First-principles data

NbInN2 [P4/mmm] was studied in PBE (remark: doubtful: it includes the strain energy of another functional's geometry), where its energy of mixing from InN and NbN in the Fm-3m structure equals 282.5 meV/atom.